Computed values

- AcNb3O9 (Pna21): r2SCAN shear modulus 74 GPa, Young's modulus 194 GPa
- LiCa2Ge3 (Pnnm): PBEsol shear modulus 34 GPa, Young's modulus 82 GPa
- Th4Co5AlSi14 (I4): r2SCAN shear modulus 70 GPa, Young's modulus 178 GPa
- rhombohedral V2O3: r2SCAN shear modulus 91 GPa, Young's modulus 237 GPa [experimental value: shear modulus = 80.18 GPa (α-Al2O3 type (trigonal), single crystal, 273 K, Hill average, ultrasonic pulse)]
- Sc4GeTe3 (Cmmm): r²SCAN+rVV10 shear modulus 44 GPa, Young's modulus 110 GPa
- Sc2GaAlO6 (P21/c): r2SCAN shear modulus 111 GPa, Young's modulus 285 GPa
- Sc2Zr3MoN6 (C2/m): PBEsol shear modulus 164 GPa, Young's modulus 407 GPa
- KSc2Zr2C3Cl2 (R-3m): r²SCAN+rVV10 shear modulus 71 GPa, Young's modulus 174 GPa
- TaV3C (Pnma): r2SCAN shear modulus 137 GPa, Young's modulus 346 GPa
- BiOsSe (P21/c): r2SCAN shear modulus 83 GPa, Young's modulus 206 GPa
- LiTa3O3 (Pm-3m): r2SCAN shear modulus 140 GPa, Young's modulus 355 GPa
- Ga7Te8Cl5 (P1): r²SCAN+rVV10 shear modulus 7 GPa, Young's modulus 19 GPa
- CoPdPt2 (R-3m): r2SCAN shear modulus 91 GPa, Young's modulus 241 GPa
- Na2Sn3ON2 (Cm): r²SCAN+rVV10 shear modulus 20 GPa, Young's modulus 53 GPa
- Zr8CoNi3Pd4Sn8 (I-4m2): r2SCAN shear modulus 61 GPa, Young's modulus 158 GPa
- MgMnGeO4 (Pnma): r²SCAN+U shear modulus 56 GPa, Young's modulus 146 GPa